{"formula": "Sc₂Ni₂Zn (010) surface", "sg": "Immm, #71", "case": "10.2 Å slab", "xc": "mBEEF", "vacuum work function [eV]": 3.8}
{"formula": "B2 TiRu", "sg": "Pm3̄m, #221", "xc": "DFT-PBEsol", "density of states N(E) averaged over approximately EF ± 0.4 eV [states/eV per atom]": 0.285}
{"formula": "Mg₂Rh₃In (110) surface", "sg": "P4/mmm, #123", "case": "8.9 Å slab", "xc": "DFT-PBEsol", "vacuum work function [eV]": 4.4}
{"formula": "CuInSiTe4", "sg": "I-4", "case": "Se substituting for Te, 1 in 20", "xc": "DFT-r2SCAN", "calculated largest spacing between adjacent energy levels near the Fermi level [eV]": 1.261, "calculated energy gap between occupied and unoccupied states [eV]": 1.261}
{"formula": "SrPS₄ (110) surface", "sg": "P1̄, #2", "case": "10.8 Å slab", "xc": "DFT-HSE06", "calculated E_gap [eV]": 3.4}
{"formula": "CsNa₅Bi₂ (112̄0) surface", "sg": "P3m1, #156", "case": "13.6 Å slab", "xc": "N12-SX", "calculated minimum direct energy gap [eV]": 0.178}
{"formula": "BaBr2", "sg": "P31m", "xc": "DFT-HSE06", "calculated largest spacing between adjacent energy levels near the Fermi level [eV]": 4.991, "calculated energy gap between occupied and unoccupied states [eV]": 4.991}
{"formula": "MoSi₅C₆", "sg": "P3m1, #156", "case": "Ga(Si) (site 4 of 5), 1 out of 20", "xc": "PET-MAD-S 1.6 (machine-learned potential)", "substitution energy [eV]": 1.8}
{"formula": "Nb3Ni5Sb5", "sg": "C2", "xc": "SevenNet-l3i5 (machine-learned potential)", "atomic volume [Å3/atom]": 20}
{"formula": "CsCoS2", "sg": "Immm", "xc": "PBEsol+DMFT", "largest screened d-shell local moment in the paramagnetic phase [μ_B]": 0.715, "largest instantaneous d-shell moment m_inst [μ_B]": 1.678}
{"formula": "BaRhBiO6", "sg": "P312", "case": "neutral Ba interstitial, 27-atom cell, from the pure elements", "xc": "r2SCAN+D3(BJ)", "E_f [eV]": -4.7}
{"formula": "FePt₂Ni₆ (001) surface", "sg": "C2/m, #12", "case": "14.4 Å slab", "xc": "DFT-HSE06", "vacuum work function [eV]": 4.7}
{"formula": "V₃Mn₂Fe", "sg": "P4/mmm, #123", "xc": "DFT-PBEsol", "remark": "without LO-TO splitting", "maximum zone-center phonon frequency (no LO-TO splitting) [cm^-1]": 329}
{"formula": "GaAlAs₂ (112̄0) surface", "sg": "P3̄m1, #164", "case": "9.4 Å slab", "xc": "DFT-PBEsol", "remark": "doubtful: the cell's symmetry or starting geometry may have kept it from a lower structure", "vacuum work function [eV]": 5.2}
{"formula": "YNi₄Sb₂", "sg": "P4₂/mnm, #136", "case": "neutral Vac(Sb), simulation box of 28 atoms", "xc": "TM", "density of states N(E) averaged over approximately EF ± 0.4 eV [states/eV per atom]": 0.834}
{"formula": "Pd₂NiAu (110) surface", "sg": "P4/mmm, #123", "case": "7.9 Å slab", "xc": "optB86b-vdW", "vacuum work function [eV]": 5.3}
{"formula": "InGa7As2Sb6", "sg": "P1", "case": "neutral Sb vacancy (site 2 of 6), 32-atom cell", "xc": "DFT-HSE06", "calculated energy gap between occupied and unoccupied states [eV]": 0.000}
{"formula": "YNbSi (100) surface", "sg": "I4/mmm, #139", "case": "7.9 Å slab", "xc": "DFT (LDA)", "remark": "doubtful: it includes the strain energy of another functional's geometry", "surface formation energy [J/m^2]": 2.0}
{"formula": "CoGa₄Al", "sg": "I4/mcm, #140", "case": "Sn(Al), 1 out of 4", "xc": "HISS", "density of states N(E) averaged over approximately EF ± 0.4 eV [states/eV per atom]": 0.222}
{"formula": "Cu₂InSn", "sg": "Pmc2₁, #26", "xc": "HSEsol+SOC", "density of states N(E) averaged over approximately EF ± 0.4 eV [states/eV per atom]": 0.276}
{"formula": "SrIn₅ (100) surface", "sg": "Cmmm, #65", "case": "4.7 Å slab", "xc": "MACE-MPA-0 (machine-learned potential)", "surface formation energy [J/m^2]": 0.5}
{"formula": "Ti4In2C", "sg": "I41/amd", "case": "Mo substituting for Ti (13-fold site), 1 in 16", "xc": "HSEsol", "density of states N(E) averaged over approximately EF ± 0.4 eV [states/eV per atom]": 0.490}
{"formula": "Hf₂Zr₂S₃O₃", "sg": "Cm, #8", "xc": "DFT-r2SCAN", "atomic volume [Å3/atom]": 16}
{"formula": "RuNi (112̄0) surface", "sg": "P3m1, #156", "case": "5.2 Å slab", "xc": "DFT-r2SCAN", "remark": "doubtful: it includes the strain energy of another functional's geometry", "surface formation energy [J/m^2]": 2.8}